First-principles data

Crystal	Symmetry	Case	Functional	Remark	Result
rock-salt magnesium monoxide	-	vanadium dopant on a Mg site, charge +2, spin 1/2, about D4h symmetry, nucleus: V with 6 O at 1.90 to 1.99 Å, part of the defect and with the most spin	DD-PBE0 on HSE06 geometries	not checked against measurements	quadrupole coupling eQVzz/h of ⁵¹V -6.76 MHz
rhombohedral LaAlO3	R-3c	Sc on Al's site, net spin 1 μB at charge +1 and 0 μB at charge 0	HSE06 + one-dimensional multiphonon theory	from an extrapolated curve; such values missed their lab check badly, and real capture can be far faster	direct multiphonon capture cross-section at 300 K (hole capture at charge 0) 2.8e-17 cm²; direct multiphonon capture cross-section at 150 K (hole capture at charge 0) 2.8e-18 cm²; direct multiphonon capture cross-section at 450 K (hole capture at charge 0) 8.9e-17 cm²; direct multiphonon capture coefficient at 300 K (hole capture at charge 0) 2e-10 cm³/s; activation energy of the capture cross-section near 300 K (hole capture at charge 0) 0.08 eV